According to HSE06 ΔSCF on r2SCAN+rVV10 geometries, an O atom (in CH2O2; bonded to H and C) of reacted HCOOH (turned into C2H5O2 (with CH3 from the slab, on Si)) on amorphous SiO2 with 4.1 Si-CH3 per nm² (coverage 0.69 per nm²) (remark: its lab check passed, but had no case like this; one small patch, and a learned potential made the glass; other products may be lower) has a core-level O 1s binding energy (from the vacuum level of the adsorbate-free surface, calibrated to one measured line) of 538.17 eV and a core-level O 1s binding-energy shift (relative to the substrate's own line) of 0.89 eV. At the PBEsol ΔSCF on r2SCAN+rVV10 geometries level, a surface O atom (bonded to 3 Hf; 3.3 Å below the adsorbate-free surface's top heavy atom; one of 2 alike) beside intact adsorbed Hf(NMe2)4 on fluorinated monoclinic HfO₂(1̄11) surface (18.3 F/nm²) (adsorbate coverage of 0.76 per nm²) (remark: its lab check passed, but had no case like this; the surface is metastable, as it has a lower form; a bond of the surface opens) shows a core-level O 1s binding energy (from the vacuum level of the adsorbate-free surface, calibrated to one measured line) of 537.48 eV and a core-level O 1s binding-energy shift (relative to the substrate's own line) of -0.35 eV.